Calculated properties

MoPt3Se5Te3 [P3m1] by vdW-DF-cx -> calculated VBM–CBM gap 0.00 eV
Ta₃NbC₂ [C2/m], (001) in-plane biaxial strain of +3% by PBEsol -> calculated VBM–CBM gap 0.00 eV
Ti₃Ba₄Se₁₀ [I4/mmm] by HSE06 -> calculated VBM–CBM gap 0.00 eV
Sn₅Ge₆C [P3m1] by LDA -> calculated VBM–CBM gap 0.00 eV
LuAlH4F2 [I4/mmm] by HSE06 -> calculated VBM–CBM gap 3.95 eV
C₁₄H₂₂CuN₄ [P1̄], under 1 GPa by r²SCAN+D3(BJ) -> calculated VBM–CBM gap 1.55 eV
TiBiF₆ [R3̄], +1.5% uniaxial deformation along [0001] by r2SCAN -> calculated VBM–CBM gap 0.00 eV
SnMoZrS₆ [Cm] by r²SCAN+D3(BJ) -> calculated VBM–CBM gap 0.00 eV